Computed values

Crystal & Symmetry & Case & Theory & Remark & Result \\
\hline
SnMgAg$_2$Se$_4$ & I-4, No. 82 & - & HSE06 + SOC & - & intrinsic Seebeck coefficient at 900 K with DOS scattering -710 μV/K \\
IrBiSr$_2$O$_6$ & R-3, No. 148 & - & DFT-r2SCAN & has imaginary modes; may be too low, without LO-TO splitting & maximum phonon wavenumber 661 cm⁻¹ \\
CdHg$_3$Te$_4$ & P-43m, No. 215 & - & r2SCAN+rVV10 & - & volume per atom 34.7 Å^3/atom \\
Sc$_2$GeTe$_4$ & C2/m, No. 12 & - & r2SCAN + SOC & The undoped crystal's own electrons and holes change the coefficient by 10 μV/K or more up to 10¹⁹ per cm³ at 600 K and up to 10²⁰ at 900 K, and the second set's often at heavier doping and lower temperature too. Those values, of which some even have their sign reversed, hang on the gap, and on giving electrons and holes the same relaxation time. r2SCAN usually makes a gap too narrow. HSE06 gives these bands a gap of 0.66 eV & intrinsic thermopower at 300 K -198 μV/K; intrinsic thermopower at 600 K -115 μV/K; intrinsic thermopower at 900 K -78 μV/K \\
clinopyroxene MgCaGe$_2$O$_6$ & - & holes in the valence band & HSE06 + SOC & - & S at carrier concentration 1e+18 cm⁻³ and T = 900 K 774 μV/K; S at carrier concentration 1e+19 cm⁻³ and T = 900 K 576 μV/K; S at carrier concentration 1e+20 cm⁻³ and T = 900 K 378 μV/K; S at carrier concentration 1e+21 cm⁻³ and T = 900 K 179 μV/K \\
Cs$_2$S$_2$ & Immm, No. 71 & holes in the valence band & r2SCAN + SOC & - & S at carrier concentration 1e+18 cm⁻³ and T = 900 K 719 μV/K; S at carrier concentration 1e+19 cm⁻³ and T = 900 K 521 μV/K; S at carrier concentration 1e+20 cm⁻³ and T = 900 K 325 μV/K; S at carrier concentration 1e+21 cm⁻³ and T = 900 K 149 μV/K \\
Mn$_2$CaP$_2$ & P-3m1, No. 164 & - & r2SCAN and PBEsol+U & - & strongest infrared line wavenumber 303 cm⁻¹; intensity of the strongest IR band 1037 km/mol; ΣI_IR 1919 km/mol; maximum polar LO phonon wavenumber 346 cm⁻¹ \\
AlIrTiMg & F-43m, No. 216 & for T = 300 K & DFT-r2SCAN & - & 100 × F$_{cubic}$/F$_{harmonic}$ at classical thermal displacements 11; 4ph percentage of the scattering rate of heat-carrying modes 3; wave-like tunneling share of κ$_L$ in percent 3 \\